Computed values

Calculations on the reaction [C5H14NSi]* + HfCp2Me2 → Me* + [C5H14NSi]Hf(C5H5)2Me* (HfCp2Me2 = bis(cyclopentadienyl)dimethylhafnium) at a full inhibitor layer of (dimethylamino)trimethylsilane (bound by SiMe3(NMe2) → SiC5H14N* + ½ H2; 1.9 per nm²), less one molecule per cell, on bare Ru(0001) slab (10 Pa gas pressure, 1.57 nm² cell) with transition-state theory on optB88-vdW//r2SCAN+rVV10 (remark: not checked against measurements; from a constrained structure, not a true saddle; with estimated vibrations) yield a log10 of the rate constant of the reaction from the adsorbed state in s⁻¹ (250 °C) of -8.3. Calculations on the reaction Hf(OiPr)4 → Hf(OiPr)3* + OiPr* (Hf(OiPr)4 = tetraisopropoxohafnium) on amorphous HfO2 with 6.7×10¹⁴ OH/cm² (10 Pa gas pressure, 2.39 nm² cell) with transition-state theory on HSE06-D3(BJ)//r2SCAN+rVV10 (remark: r2SCAN+rVV10 missed its lab check on sticking probabilities; one patch of a glass that a learned potential made; other bonds change too; the saddle may be that of another motion; with estimated vibrations) yield a log10 of the rate constant of the reaction from the adsorbed state in s⁻¹ (250 °C) of -2.3.